r²SCAN+SOC predicts that Sn at the Al position (Sn(Al)) in AlPtLa2 (R3m, no. 160) (substituted fraction x = 1/8) (remark: doubtful: it includes the strain energy of another functional's geometry) has an energy of substitution of -0.3 eV. SevenNet-l3i5 (machine-learned potential) predicts that a neutral Ga-on-Cu antisite defect (Ga(Cu)) in GaCu2BaSe4 (I-42m, no. 121) (supercell size: 32 atoms, reference: pure elements) has a formation enthalpy of -0.9 eV. HSE06+D3(BJ) gives Mo3TeSSe4 (Cm) a computed E_gap of 1.4 eV. LDA gives P at the Si position (P(Si)) (site 2 of 3) in GeSi7 (I-42m, no. 121) (substituted fraction x = 1/28) a computed widest DOS gap near the Fermi level EF of 0.418 eV and a computed ε(lowest unoccupied) − ε(highest occupied) of 0.000 eV. r2SCAN predicts that Bi substituting for Sb (site 1 of 2) in Sr8Sb5Te (I-4) (1 in 10) has a cell parameter a of 10.02 Å, a lattice parameter c of 10.02 Å, an average distance from the dopant site to its 8 nearest neighbors of 3.493 Å and a ΔV_atom/V_atom of 0.452 %. LDA gives Cu2AgPt (P4/mmm, no. 123) (remark: doubtful: it includes the strain energy of another functional's geometry) a formation enthalpy of 0.0 eV per atom. r2SCAN gives Mo3B2 (P4/mbm) a DOS within ~0.4 eV of EF of 0.487 states/eV per atom. LDA predicts that Au2Mg2Ba2SiGe3 (C2, no. 5) (remark: doubtful: it includes the strain energy of another functional's geometry) has a formation enthalpy of -0.6 eV per atom. r²SCAN+D3(BJ) predicts that Ra3BaF8 (Pm-3m, no. 221) has a static εr of 8. HSE06 gives a neutral Ga-on-P antisite defect (Ga(P)) in Al3GaPAs3 (Amm2, no. 38) (calculated in a cell of 64 atoms) a computed ε(lowest unoccupied) − ε(highest occupied) of 0.602 eV, a total spin moment ms of the cell of 2 μB and a largest single-site spin moment (m_max) of 0.328 μB. BEEF-vdW gives In at the Fe position (In(Fe)) in L10 FeNi (substituted fraction x = 1/16) a DOS within ~0.4 eV of EF of 0.746 states/eV per atom, an electron spin polarization in an energy window around EF of -51.60 %, a total spin moment ms of the cell of 49.07 μB and a largest single-site spin moment (m_max) of 2.699 μB. PET-OMAD-S+D3(BJ) (machine-learned potential) predicts that a (10-10)-oriented surface of cesium hydride (CsH) (P63/mmc, no. 194) (18.6 Å thick) has an E_surf of 0.3 J m-2. SCAN predicts that AuLiS2(100) surface (C2/m, no. 12) (10.1 Å thick) has an E_vac − E_VBM of 6.2 eV. r2SCAN gives GaInSc4Y2C2 (I4/mmm, no. 139) a ρ_calc of 4.700 g cm⁻³, an average nearest-neighbor distance ⟨dNN⟩ of 2.491 Å, a cell parameter a of 6.432 Å, a lattice parameter c of 9.670 Å, an average distance from In to its 12 nearest neighbors of 3.285 Å and an average distance from Ga to its 12 nearest neighbors of 3.285 Å. HSE06 predicts that the (010) surface of Si5CGe4 (Cm) (5.6 Å film) has a DOS within ~0.2 eV of EF of 0.157 states/eV per atom. PBEsol predicts that YLuO4(010) surface (Cm, no. 8) (3.6 Å thick) has an E_vac − E_VBM of 4.8 eV. r2SCAN predicts that SnIn2 (C2/m, no. 12) has a DOS within ~0.2 eV of EF of 0.444 states/eV per atom. TASK gives a neutral Ga vacancy (site 1 of 4) in CdGa5Al5O16 (Cm) (27-atom cell) a total spin moment ms of the cell of 2.993 μB and a largest single-site spin moment (m_max) of 0.544 μB. r²SCAN+D3(BJ) gives a neutral H interstitial in TiTa3O6 (R-3) (40-atom cell) a computed widest DOS gap near the Fermi level EF of 0.738 eV and a computed ε(lowest unoccupied) − ε(highest occupied) of 0.000 eV. r2SCAN predicts that Li2Na3SbO5 (Cm, no. 8) has a formation enthalpy of -1.9 eV per atom. r2SCAN predicts that Ti2V2O7 (C2/m, no. 12) has a smallest interatomic separation of 1.771 Å. PBEsol predicts that a neutral O vacancy (V(O)) (next to 1 Ta and 2 Ti) in TaTiO4 (P21/c, no. 14) (calculated in a cell of 36 atoms) has a DOS within ~0.4 eV of EF of 0.432 states/eV per atom, an electron spin polarization in an energy window around EF of 17.49 %, a total spin moment ms of the cell of 1.614 μB and a largest single-site spin moment (m_max) of 0.399 μB. PBEsol gives Ga substituting for Si (next to 2 Si and 6 Zr) in ZrSi2 (C2/c) (1 in 20) a DOS within ~0.4 eV of EF of 0.228 states/eV per atom. PBEsol gives MoNbSe2Te2 (P-6m2, no. 187) a DOS within ~0.4 eV of EF of 0.617 states/eV per atom.